DFT (PBEsol) run on CsHF (C2/m), -0.75% uniaxial strain along [100] finished: lattice constant a = 5.791 Å, lattice constant b = 5.846 Å, lattice constant c = 8.546 Å, density = 3.727 g/cm³, mean distance to the nearest neighbour = 1.988 Å, shortest distance from H to its first shell of neighbours = 0.773 Å
HSE06 hybrid DFT run on LaSbO4 (I41/a) finished: lowest optical phonon at the zone centre (negative if imaginary) = 88.34 cm⁻¹
DFT (PBEsol) run on Ag1 As1 O4 Zn1 (I-4) finished: elastic constant C33 = 39.15 GPa, elastic constant C44 = 19.75 GPa, Poisson's ratio (Hill average) = 0.353, longitudinal speed of sound in a polycrystal = 3.591 km/s, transverse speed of sound in a polycrystal = 1.710 km/s, elastic Debye temperature = 234.7 K
r2SCAN meta-GGA run on InScO3 (R32) finished: density = 5.636 g/cm³, mean distance to the nearest neighbour = 2.097 Å, lattice constant a = 5.410 Å, lattice constant c = 14.49 Å, mean distance from the Sc site to its 6 nearest neighbours = 2.134 Å
DFT (PBEsol) run on rutile MoO2, +3.6% shear strain between [110] and [001] finished: density of states within about 0.2 eV of the Fermi level = 0.553 states/eV per atom, spin polarisation near the Fermi level = 34.43 %, largest spin moment on one atom = 1.203 μB, energy relative to the unstrained cell = 4.505 meV/atom, shear stress = 3.538 GPa
MACE-MPA-0 (machine-learned potential) run on P2 Zn1 (P6_3/mmc) finished: elastic constant C44 = 1.71 GPa, Poisson's ratio (Hill average) = 0.405
DFT (PBEsol) run on Ba5 S1 Se3 Sr1 Te2 (Cm) finished: formation energy = -2.0 eV/atom
WC run on Cd1 K2 Si1 Te4 (I-42m) finished: lowest optical phonon at the zone centre (negative if imaginary) = 42.12 cm⁻¹
DFT (PBEsol) run on Ag1 Cu3 Nb6 (Amm2) (remark: doubtful: it relaxed to a cell whose proportions differ from the given one's by over 8%) finished: formation energy = 0.1 eV/atom
HSE06 hybrid DFT run on Pd1 Pt1 Si2 Zr2 (Pmn2_1) finished: computed band gap = 0.0 eV
PET-OMat-S (machine-learned potential) run on Ge4 Si3 Sn5 (P3m1) finished: elastic constant C44 = 24.67 GPa, Poisson's ratio (Hill average) = 0.257, Vickers hardness (empirical estimate) = 4.239 GPa, longitudinal speed of sound in a polycrystal = 4.226 km/s, transverse speed of sound in a polycrystal = 2.418 km/s, elastic Debye temperature = 263.7 K
HSE06+D3 run on Hf1 I6 Rb2 (R-3) finished: computed smallest direct gap = 3.224 eV
WC run on Ge3 Si2 Sn1 (I-4m2), +2% uniaxial strain along [001], other dimensions held (remark: doubtful: the gap is so narrow that the bands may be crossed or inverted) finished: computed smallest direct gap = 0.142 eV
HSE06 hybrid DFT run on YCu4Al2 (I4/mmm) finished: computed band gap = 0.0 eV
DFT (PBEsol) run on Ge1 Mn3 (I4/mmm), +1% biaxial strain in the (100) plane (remark: not the ground state) finished: computed band gap = 0.0 eV; vs experimental value: unstrained Ge1 Mn3 (phase not stated): band gap = 0 eV (a metal, no gap)
optPBE-vdW run on Al3 Ni1 Pd2 Rh3 Zn3 (Imm2) finished: formation energy = -0.7 eV/atom